First-principles data

## MnB4 (space group Pnnm), (010) surface, 10.7 Å film
HSE06 results
calculated VBM–CBM gap: 0.00 eV

## S3SnTeW (010) surface (space group Imm2, No. 44), slab thickness = 8.7 Å
HSE06 results
calculated VBM–CBM gap: 0.59 eV

## Bi2SbScSe6 (space group Cm, No. 8)
HSE06+D3 results
calculated VBM–CBM gap: 1.25 eV

## CdS2Zn, slab cut parallel to the (110) plane, t_film ≈ 10 Å, surface ∥ parent {21-30}_hex
PBEsol results
calculated VBM–CBM gap: 1.66 eV

## Y3Ir2NiAl3 (space group P-62m), (10-10) surface, 12.0 Å film
HSEsol results
calculated VBM–CBM gap: 0.00 eV

## NNb (110) surface (space group I41md, No. 109), slab thickness = 6.1 Å
LAK results
calculated VBM–CBM gap: 0.35 eV
experiment: bulk NNb (δ, cubic, Fm-3m): band gap 0 eV (a metal, no gap)

## MoNi5 (10-10) surface (space group P-62m, No. 189), slab thickness = 11.3 Å
r2SCAN results
calculated VBM–CBM gap: 0.00 eV

## Mn2ZrWO8 (space group Cmmm), (010) surface, 3.5 Å film
PBEsol results
remark: not the ground state
calculated VBM–CBM gap: 1.20 eV

## Cd2S3SeZn2 (space group Cm, No. 8)
r²SCAN+D4 results
calculated VBM–CBM gap: 1.77 eV

## CaFe2PSi, slab cut parallel to the (100) plane, ≈8 Å thick, Ca → Ba substitution at the outermost Ca sites
vdW-DF-cx results
calculated VBM–CBM gap: 0.00 eV

## Ag8Ni (110) surface (space group I4/mmm, No. 139), slab thickness = 12.0 Å
HSE06 results
calculated VBM–CBM gap: 0.00 eV

## CuMgS2 (11-20) surface (space group P3m1, No. 156), slab thickness = 7.6 Å
PBEsol+DMFT results
calculated VBM–CBM gap: 0.00 eV

## Cu2Hf (space group P6/mmm, No. 191)
HSE03 results
calculated VBM–CBM gap: 0.00 eV

## BaSrZnAl (space group R3m), (11-20) surface, 4.5 Å film
HSE12 results
calculated VBM–CBM gap: 0.00 eV

## AsAuTe, slab cut parallel to the (010) plane, slab thickness of about 8 Å, surface indexed in the ordered cell
HSE03 results
calculated VBM–CBM gap: 0.00 eV

## IrRhAl2 (space group Fm-3m)
sX-LDA results
calculated VBM–CBM gap: 0.00 eV

## Hf2CN (space group P4/nmm), (110) surface, 9.1 Å film
AM05 results
calculated VBM–CBM gap: 0.00 eV

## PdZn3 (100) surface (space group I4/mmm, No. 139), slab thickness = 9.4 Å
r2SCAN results
calculated VBM–CBM gap: 0.00 eV

## Ge2LaMgRh (100) surface (space group I-4m2, No. 119), slab thickness = 6.2 Å
HSEsol results
calculated VBM–CBM gap: 0.00 eV

## WSi2C3 (space group I-4m2), (100) surface, 4.7 Å film
LDA results
remark: doubtful: the gap is so narrow that the bands may be crossed or inverted
calculated VBM–CBM gap: 0.02 eV

## Cu2GeTe3, slab cut parallel to the (010) plane, slab thickness of about 13 Å
HSEsol results
calculated VBM–CBM gap: 0.00 eV

## Sc2InAl2N5 (space group Imm2), (010) surface, 8.8 Å film
HSE12 results
calculated VBM–CBM gap: 3.14 eV

## Au2CoMn2NNi3 (space group Fmm2, No. 42)
PBEsol results
calculated VBM–CBM gap: 0.00 eV

## BaCuSnSb (space group Cmcm), (100) surface, 11.8 Å film
HSE06 results
calculated VBM–CBM gap: 0.00 eV

## Nb5Ta6 (100) surface (space group C2/m, No. 12), slab thickness = 5.9 Å
HSE06 results
calculated VBM–CBM gap: 0.00 eV

## Al3Ca2Ga5 (space group C222, No. 21)
HISS results
calculated VBM–CBM gap: 0.00 eV

## anatase HfO2
HSE06@PBE results
calculated VBM–CBM gap: 6.28 eV
experiment: HfO2 (monoclinic, P21/c): band gap 5.8 eV

## Ba2O6SnTi (space group P4/mmm, No. 123)
PBEsol results
calculated VBM–CBM gap: 2.51 eV

## IrLaSb (space group P-62m, No. 189)
MVS results
calculated VBM–CBM gap: 0.00 eV

## LiPbRhZr (110) surface (space group F-43m, No. 216), slab thickness = 6.9 Å
PBEsol results
calculated VBM–CBM gap: 0.00 eV

## GeSSe3Zr (space group Cmc21, No. 36)
HSE06+D3 results
calculated VBM–CBM gap: 1.37 eV

## AgK2LiS4Ti (space group P1, No. 1)
mBEEF results
calculated VBM–CBM gap: 0.33 eV